Q: What does r2SCAN+rVV10 with HSE06 band edges give for CaHAsO4·H2O [Pbcn, orthorhombic] (remark: only lower bounds)?
A: The p-type pinning energy E_pin(p) − E_VBM is 2.18 eV.

Q: What does r2SCAN with HSE06 band edges give for Bi25GaO39 [P1, triclinic]?
A: The p-type pinning energy E_pin(p) − E_VBM is 1.07 eV and the n-type doping limit below the CBM is 0.92 eV.

Task: estimate the r2SCAN+rVV10 with HSE06 band edges result for rock salt lead(II) telluride [Fm-3m, cubic].
Answer: p-type pinning energy E_pin(p) − E_VBM -0.32 eV and n-type doping limit below the CBM 0.06 eV

Q: What does r2SCAN with HSE06 band edges give for BaAs2O6 [C2/c] (remark: only lower bounds)?
A: The p-type pinning energy E_pin(p) − E_VBM is 1.33 eV and the n-type doping limit below the CBM is 0.84 eV.